With HSE06 hybrid DFT, we obtain for Cu on Ti's site in anatase TiO2 in I41/amd (charge 0, spin 3/2, about C2v symmetry, nucleus: Ti with 6 O at 1.81 to 2.10 Å, 3.15 Å from the atom with the most spin, mean of 2 alike) (remark: hardly checked against measurements for such a metal; a lower, rearranged state exists) a smallest-magnitude principal value of the ⁴⁷Ti hyperfine tensor of 1.20 MHz, an intermediate-magnitude principal value of the ⁴⁷Ti hyperfine tensor of 1.52 MHz, a principal titanium-47 hyperfine parameter of greatest magnitude of 1.73 MHz and a core contribution to A$_{iso}$(⁴⁷Ti) of -0.37 MHz.